## Mo(110) (clean surface), C atom (in C2H6Ga; bonded to 3 H and Ga) of the adsorbed product of the step GaMe3 → GaMe2* + Me*, areal coverage of 0.89 per square nanometer
r²SCAN ΔSCF on r²SCAN+rVV10 geometries results
remark: not checked against measurements; the product may have lower forms
C 1s core-level shift relative to C bonded to 3 H and Ga in gas-phase GaMe3, with the work function of the adsorbate-free surface added: -1.50 eV
initial-state part of the C 1s shift (relative to C bonded to 3 H and Ga in gaseous GaMe3, after adding the adsorbate-free surface's work function): 0.85 eV
final-state (screening) part of the C 1s shift (relative to C bonded to 3 H and Ga in gaseous GaMe3, after adding the adsorbate-free surface's work function): -2.35 eV

## amorphous SiO₂ with a surface Si-CH₃ density of 4.1 nm⁻², C atom (in C5H10O2; bonded to 4 C) of reacted tBuCOOH (turned into C6H13O2 (with CH3 from the slab, on Si)), areal coverage of 0.69 per square nanometer
HSE06 ΔSCF on r²SCAN+rVV10 geometries results
remark: not checked against measurements; one small patch, and a learned potential made the glass; other products may be lower
core-level C 1s binding-energy shift (relative to C bonded to 4 C in gaseous tBuCOOH): -1.37 eV

## Ir(111) (clean surface), C atom (bonded to H and 2 C, and to Ir of the surface; C-C 1.49 to 1.51 Å, C-surface Ir 2.08 Å; one of 2 alike) of intact adsorbed CoCp2, areal coverage of 0.98 per square nanometer
r²SCAN ΔSCF on r²SCAN+rVV10 geometries results
remark: not checked against measurements; partly dissociated, with a bond stretched by over 18%
ΔE_B(C 1s) relative to C bound to 4 H in CH₄(g), with the adsorbate-free work function φ added to the Fermi-referenced E_B: -1.62 eV
carbon 1s chemical shift (initial-state part, relative to carbon bonded to 4 H in CH₄ vapour, after adding the work function of the surface without adsorbates): 2.53 eV
screening contribution ΔE_scr to the C 1s XPS shift from C with 4 H nearest neighbours in CH₄ vapour, after adding the surface's pre-adsorption work function: -4.15 eV

## hydroxylated α-Al₂O₃(0001) (15.3 bridging OH/nm²), C atom (in C13H17HfO; bonded to H, 2 C and Hf; C-C 1.41 to 1.42 Å, C-Hf 2.55 Å; one of 4 alike) of the adsorbed product of the step O-H* + Hf(MeCp)2Me(OMe) → O-Hf(MeCp)2(OMe)* + CH4, areal coverage of 0.73 per square nanometer
PBEsol ΔSCF on r²SCAN+rVV10 geometries results
remark: not checked against measurements; the product may have lower forms
core-level C 1s binding-energy shift (relative to C bonded to H, 2 C and Hf in gaseous Hf(MeCp)2Me(OMe), 1.42, 1.42 and 2.50 Å from its heavy neighbours): -1.64 eV

## silicon (100) surface in the 2×1 reconstruction with one hydrogen atom bonded to each dimer atom, C atom (in C3CoNO4; bonded to O and Co; one of 3 alike) of reacted Co(CO)3(NO) (inserted into a surface Si-Si bond), areal coverage of 0.85 per square nanometer
PBEsol ΔSCF on r²SCAN+rVV10 geometries results
remark: not checked against measurements; other products may be lower; less sure, as electrons probably drifted into a level that the hole pulls down
C 1s BE shift (ref. C bound to O and Co in Co(CO)₃(NO) gas): -2.36 eV

## Ru(0001) (clean surface), C atom (in C2H6N; bonded to 3 H and N; one of 2 alike) of reacted Ta(NMe2)5 (split into C8H24N4Ta (on Ru) and C2H6N (on Ru)), areal coverage of 0.99 per square nanometer
PBEsol ΔSCF on r²SCAN+rVV10 geometries results
remark: not checked against measurements; other products may be lower
C 1s binding energy plus the adsorbate-free surface's work function, minus the 1s binding energy of C bonded to 3 H and N in gas-phase Ta(NMe2)5: -0.11 eV

## bare monoclinic HfO2(-111), C atom (in C3H8N; bonded to 3 H and N) of the adsorbed product of the step Hf(NEtMe)4 → Hf(NEtMe)3* + NEtMe*, coverage 0.76 per nm²
HSE06 ΔSCF on r²SCAN+rVV10 geometries results
remark: not checked against measurements; the product may have lower forms
ΔBE(C 1s) relative to C bonded to 3 H and 1 N in Hf(NEtMe)4(g): -0.66 eV

## Rh(111) (clean surface), C atom (in CH3; bonded to 3 H, and to 2 Rh of the surface) of reacted AlMe2Cl (split into CH3AlCl (on Rh) and CH3 (on Rh)), areal coverage of 1.01 per square nanometer
r²SCAN ΔSCF on r²SCAN+rVV10 geometries results
remark: not checked against measurements; other products may be lower
C 1s binding energy plus the adsorbate-free surface's work function, minus the 1s binding energy of C bonded to 3 H and Al in gaseous AlMe2Cl: -0.97 eV
initial-state part of the C 1s shift (relative to C bonded to 3 H and Al in gaseous AlMe2Cl, after adding the adsorbate-free surface's work function): 2.35 eV
final-state (screening) part of the C 1s shift (relative to C bonded to 3 H and Al in gaseous AlMe2Cl, after adding the adsorbate-free surface's work function): -3.32 eV